Computed values

melt-quenched amorphous InGaZnO4 (quench rate 3 K/ps), Ga atom (bonded to 4 O at 1.81 to 1.86 Å), defect-free, melt-quenched sample 4 by r2SCAN (remark: such values missed their lab check; a learned potential made the glass) → ⁷¹Ga quadrupolar coupling constant C_Q -14.7 MHz, electric field gradient asymmetry parameter 0.17